Calculated properties

Formula & Space group & Method & Result \\
\hline
Au$_2$HfIn & Fm$\bar{3}$m, #225 & PBEsol & DOS within ~0.2 eV of E$_F$ 0.314 states/eV per atom; direction-averaged Drude plasma frequency 5.619 eV; product of resistivity and electron mean free path, averaged over directions 13.97 10⁻¹⁶ Ω m² \\
Li$_4$S$_4$Zr & I$\bar{4}$2m, #121 & PBEsol & minimum optical phonon frequency ω$_{min}$ at the Γ point (imaginary modes negative) 113.1 1/cm; mean clamped-ion dielectric constant 4.097; orientationally averaged refractive index in the long-wavelength limit 2.024; signed birefringence (n$_ε$ − n$_ω$) -0.006 \\